At the r²SCAN+D4 level, Al5Ta24Se49 (Cm) shows a formation energy of -0.91 eV per atom.

At the r²SCAN+rVV10 level, Cs4PbSnGe2 (I-4) shows a formation energy of -0.38 eV per atom.

According to HSE06, Mg2Au3NbO6 (C2/m) has a formation energy of -1.72 eV per atom.

According to r²SCAN, TlCoRhO4 (Pnma) has a formation energy of -0.92 eV per atom.

At the HSE06+D3 level, CuInI2 (I-42d) shows a formation energy of -0.29 eV per atom.

According to r²SCAN, Fe2Pd2Pt (I4/mmm) has a formation energy of -0.23 eV per atom.

At the r²SCAN+rVV10 level, Mg2HfTe4 (P4122) shows a formation energy of -0.94 eV per atom.

At the r²SCAN level, Ti6Cu8O3 (P-3) shows a formation energy of -0.91 eV per atom.